{"formula": "SiO₂ on strained Si₀.₇₅Ge₀.₂₅(110), lattice-matched in-plane to Si", "case": "Si dangling bond (backed by three Si, a centre of the Pb family) near the interface, 0.9 Å into the Si0.75Ge0.25 from interface 1, total charge 0, reaction: Si• + H2S → Si-SH + H", "xc": "r2SCAN+rVV10", "remark": "one path at one site in one model; the bonds that change differ from those named; the released atom ends up bonded, not free; the products have a lower arrangement; not checked against measurements", "barrier height for the reverse reaction [eV]": 0.49}
{"formula": "α-cristobalite SiO₂(101) with a single-silanol density of 4.9 nm⁻²", "case": "reaction O-SiH2(NHtBu)* + MeOH → O-SiH2(OMe)* + tBuNH2 (co-reactant's ligand exchange; following O-H* + SiH2(NHtBu)2 → O-SiH2(NHtBu)* + tBuNH2; the grafted Si is bonded to one O of the surface), cell area 1.63 nm²", "xc": "r2SCAN+rVV10", "remark": "this method missed its lab check on barriers; a higher saddle may lie on the way; the by-product is still bonded; the saddle covers only part of the step", "transition-state energy relative to the adsorbed products [eV]": 0.15}
{"formula": "Si(111)(2×2) surface reconstructed with adatoms and rest atoms, no adsorbates", "case": "etch step COF2(g) → COF (on 1 Si) + F (on 1 Si) (COF2 breaking its C-F bond), 1.54 nm² supercell", "xc": "RPBE//r2SCAN+rVV10", "remark": "not checked against measurements; a barrierless path may exist; a higher saddle may lie on the way; other bonds change too; the path starts from an adduct; the saddle covers only a later part of the step; the saddle covers only part of the step", "energy barrier for the back reaction [eV]": 2.81}
{"formula": "am-HfO₂ with 6.7 F per nm² of surface", "case": "etch step *HfF4 + HF(g) → *HfF4-F + H (on 1 O), where F is shared with Hf (HF splitting its H-F bond), site with one Hf atom initially bonded to three O (1.96, 2.03, 2.03 Å) and four F (2.16, 2.18, 2.25, 2.43 Å), 1.19 nm² surface cell", "xc": "r2SCAN+rVV10", "remark": "not checked against measurements; a barrierless path may exist; a higher saddle may lie on the way; one patch of a glass that a learned potential made; one site of one small amorphous model; other bonds change too; the product isn't quite the equation's; the saddle covers only a later part of the step; the saddle covers only part of the step; the surface is metastable, as it has a lower form", "energy barrier for the back reaction [eV]": 0.15}
{"formula": "AlN(101̄0) surface with one terminal Al-F bond per top-layer Al and one terminal N-H bond per top-layer N", "case": "etch step *AlF + *N + HF(g) + HF(g) → *AlF-F + *N-H + HF(g) (HF splitting its H-F bond over AlF and N, with a second HF as the proton's relay), cell area 0.93 nm²", "xc": "RPBE//r2SCAN+rVV10", "remark": "not checked against measurements; a higher saddle may lie on the way; the relay never takes the proton; the saddle covers only a later part of the step; the saddle covers only part of the step", "transition-state energy relative to the adsorbed products [eV]": 1.08}
{"formula": "bare m-ZrO₂(1̄11) surface", "case": "etch step *ZrBr + HBr(g) → *ZrBr-Br + H (on 1 O), where Br is shared with Zr (HBr splitting its H-Br bond; once the site has reacted with 1 HBr), 1.33 nm² supercell", "xc": "RPBE//r2SCAN+rVV10", "remark": "not checked against measurements; a barrierless path may exist; a higher saddle may lie on the way; other bonds change too; the product isn't quite the equation's; the saddle covers only a later part of the step; the saddle covers only part of the step", "reverse reaction barrier with an intermediate as the initial state [eV]": 0.55}
{"formula": "hydroxylated alpha-Al₂O₃ (0001) surface with 15.3 bridging OH groups per square nanometre", "case": "reaction O-AlMe(OiPr)* + O3 → O-Al(OiPr)(OOOMe)* (oxidant's insertion; following O-H* + AlMe2(OiPr) → O-AlMe(OiPr)* + CH4; the grafted Al is bonded to one O and one OH of the surface), 1.37 nm² supercell", "xc": "HSE06-D3(BJ)//r2SCAN+rVV10", "remark": "not checked against measurements; a barrierless path may exist; a higher saddle may lie on the way; a lower path may exist; one determinant describes ozone poorly; the saddle covers only a later part of the step; the saddle covers only part of the step; the saddle may be that of another motion", "activation energy for the back reaction [eV]": 2.39}
{"formula": "(110) surface of germanium with every outermost atom terminated by a single hydrogen atom", "case": "etch step (*Ge)(*GeH)2Ge(OH) + H2O(g) + NH3(g) → (*GeH)2Ge(OH)2 + *GeH + NH3(g) (H2O breaking the Ge-Ge back bond, with NH3 as the proton's relay), cell area 1.36 nm²", "xc": "RPBE//r2SCAN+rVV10", "remark": "r2SCAN+rVV10 missed its lab check on barriers; a higher saddle may lie on the way; the saddle covers only a later part of the step; the saddle covers only part of the step", "transition-state energy relative to the adsorbed products [eV]": 1.18}
{"formula": "hydroxylated rutile SnO₂(110) with 4.7 terminal OH and 4.7 bridging OH per nm²", "case": "reaction O-H* + O-SnMe(NMe2)2* → (O)2SnMe(NMe2)* + HNMe2 (later ligand exchange; following O-H* + SnMe(NMe2)3 → O-SnMe(NMe2)2* + HNMe2; the grafted Sn is bonded to one O and one OH of the surface), 1.29 nm² supercell", "xc": "r2SCAN+rVV10", "remark": "this method missed its lab check on barriers; other bonds change too; sensitive to the slab's thickness", "barrier for the back reaction of the adsorbed products [eV]": 0.42, "overall barrier height, largest energy difference between any state and a later, higher one, counting desorption [eV]": 0.88}
{"formula": "CaF₂(111)", "case": "ligand transfer F* + HBr → Br* + HF, which hands Br to a top Ca atom (originally bonded to 7 F), 1.52 nm² supercell", "xc": "RPBE//r2SCAN+rVV10", "remark": "r2SCAN+rVV10 missed its lab check on barriers; a barrierless path may exist; a higher saddle may lie on the way; the saddle covers only a later part of the step; the saddle covers only part of the step", "E_TS − E_products(ads) [eV]": 0.27}
{"formula": "an O vacancy near the interface of amorphous SiO2 on monolayer MoS2", "case": "3.2 Å into the amorphous SiO2 from interface 1, total charge +1, reaction: Si-H-Si → Si-Si + H on a nearby anion", "xc": "HSE06+D3(BJ)", "remark": "one path at one site in one model; the products have a lower arrangement; not checked against measurements", "barrier height for the reverse reaction [eV]": 1.84, "energy of the final state relative to the initial state [eV]": 0.38}
{"formula": "hexagonal wurtzite ZnO(0001) surface hydroxylated with 5.6 bridge-bonded OH per nm²", "case": "reaction O-InEt2* + H2O → O-InEt(OH)* + C2H6 (co-reactant's ligand exchange; following O-H* + InEt3 → O-InEt2* + C2H6; the grafted In is bonded to one O and one OH of the surface), 1.08 nm² supercell", "xc": "ωB97M-V//r2SCAN+rVV10", "remark": "r2SCAN+rVV10 missed its lab check on barriers; a higher saddle may lie on the way; the barrier may be largely the molecule's release from another site; the polar slab has an unscreened field; the saddle covers only a later part of the step; the saddle covers only part of the step", "barrier for the back reaction of the adsorbed products [eV]": 1.68}
{"formula": "O dangling bond with one Si backbond near the interface of SiO₂ on Si₀.₅Ge₀.₅(001) pseudomorphic to Si", "case": "5.3 Å into the amorphous SiO2 from interface 1, total charge 0, reaction: O-H + H′2 → O-H′ + HH′", "xc": "r2SCAN+rVV10", "remark": "one path at one site in one model; the products have a lower arrangement; the same calculation in HSE06 missed its lab check", "barrier height for the reverse reaction [eV]": 2.80}
{"formula": "β-Si₃N₄(0001) slab capped with 6.0 NH₂/nm² and 6.0 NH/nm²", "case": "etch step (*N)2(*NH)Hf(NH2) + HCl(g) → (*N)2(*NH)HfCl + NH3(g) (HCl replacing NH2; Hf in place of the reacting Si atom; the site also has a dative bond to *NH), cell area 1.50 nm²", "xc": "rev-vdW-DF2//r2SCAN+rVV10", "remark": "r2SCAN+rVV10 missed its lab check on barriers; a barrierless path may exist; a higher saddle may lie on the way; the saddle covers only a later part of the step; the saddle covers only part of the step; the saddle may be that of another motion", "transition-state energy relative to the adsorbed products [eV]": 0.30}
{"formula": "Si dangling bond backed by two O and one Si near the SiO₂/Si(111) interface", "case": "1.4 Å into the amorphous SiO2 from interface 1, total charge 0, reaction: Si• + NH3 → Si-NH2 + H", "xc": "r2SCAN+rVV10", "remark": "one path at one site in one model; the bonds that change differ from those named; the released atom ends up bonded, not free; only one step of a longer route, starting from an intermediate; not checked against measurements", "barrier height for the reverse reaction [eV]": 0.25}
{"formula": "bare GaAs(110)", "case": "etch step *GaCl + HCl(g) → *GaCl-Cl + H (on 1 As), where Cl is shared with Ga (HCl splitting its H-Cl bond; once the site has reacted with 1 HCl), 1.35 nm² cell", "xc": "rev-vdW-DF2//r2SCAN+rVV10", "remark": "not checked against measurements; a barrierless path may exist; a higher saddle may lie on the way; a lower path may exist; the molecule first splits at other atoms; the saddle covers only a later part of the step; the saddle covers only part of the step", "energy barrier for the reverse reaction [eV]": 0.12}
{"formula": "three-coordinated Si defect (2 × Si, 1 × O neighbors) near the interface of Si(001) with HfO₂", "case": "0.6 Å into the Si from interface 2, the lower (001) face of Si against HfO2, total charge 0, reaction: Si• + H2O → Si-OH + H", "xc": "r2SCAN", "remark": "one path at one site in one model; the released atom ends up bonded, not free; more than one step, with one saddle converged; not checked against measurements", "barrier height for the reverse reaction [eV]": 1.33}
{"formula": "threefold-coordinated Si atom with one dangling bond and three Si neighbours, near the interface between HfSiO₄ and Si(001)", "case": "0.6 Å into the Si from interface 1, the upper (001) face of Si against HfSiO4, total charge 0, reaction: Si• + HF → Si-F + H", "xc": "HSE06", "remark": "one path at one site in one model; the released atom ends up bonded, not free; the climb out of an intermediate well exceeds this barrier; more than one step, with one saddle converged; not checked against measurements", "barrier height for the reverse reaction [eV]": 0.44}